Calculated properties

Formula; Space group; System; Method; Surface energy per unit area [J/m2]
tetragonal Ba2O (100) surface; No. 129; t_film = 5.1 Å; PET-MAD-S 1.6 (machine-learned potential); 0.22